## intermetallic CsK3Au2Bi2 (Pm)
r2SCAN meta-GGA results
average distance between K and its 7 nearest neighbours: 3.700 angstrom